Formula, Symmetry, System, Method, Remark, Result
GeC2Si5, Amm2, "neutral H interstitial, 32-atom cell", optB86b-vdW, -, D(E) averaged from about 0.4 eV below to about 0.4 eV above EF 0.189 states/eV per atom
Na₅ReO₆, C2/m, "neutral Na-site vacancy (V_Na) (site 1 of 3), calculated in a cell of 36 atoms", AM05, -, net spin magnetic moment per cell 1 Bohr magnetons; highest spin moment of any atom 0.148 Bohr magnetons
(100)-oriented NaAs surface, P2₁2₁2₁, 11.8-Å-thick slab, PBEsol, -, average nearest-neighbor distance 2.683 angstrom; film thickness t from the outermost nuclear positions 10.36 angstrom; closest atom–atom distance 2.357 angstrom
TiNbRu₄Al₂, R3̄m, "neutral Nb on the Al site (Nb_Al), calculated in a cell of 32 atoms", rev-vdW-DF2, doubtful, D(E) averaged from about 0.4 eV below to about 0.4 eV above EF 0.293 states/eV per atom